Formula	Case	Functional	Remark	Energy of the initial state with respect to the neutral site plus free H2 [eV]	Transition-state energy, ETS, with the bare neutral site and H2 in the gas phase as the energy zero [eV]	EFS relative to neutral site + H2(g) [eV]
Al2O3/GaN(0001) interface with a nearby oxygen vacancy	4.8 Å into the amorphous Al2O3 from interface 1, the Ga face, (0001), of GaN against Al2O3, total charge 0, reaction: the O vacancy + H2 → 2 H on its cations	r2SCAN meta-GGA	one path at one site in one model; not checked against measurements	1.08	2.06	-0.08